Compound & System & Method & Remark & Shortest O-W bond length between adsorbate and surface [Å] \\
\hline
MoO2Cl2 adsorbed on W(110), with half a layer of O in threefold hollows (2×1) & coverage 0.88 per nm², intact & vdW-DF2 & partly dissociated, with a bond stretched by over 18%; at best metastable, as a reacted form is lower in r2SCAN+rVV10 & 2.11 \\